Calculated properties

formula  case  method  remark  ¹⁷O C_Q [MHz]  ηQ
a-InGaZnO4 at a low density of 5.53 g/cm³  O atom (bonded to 2 In, 1 Ga and 1 Zn at 1.86 to 2.24 Å), undefected host, quenched structure no. 5  r²SCAN  such values missed their lab check; a learned potential made the glass  -3.02  0.08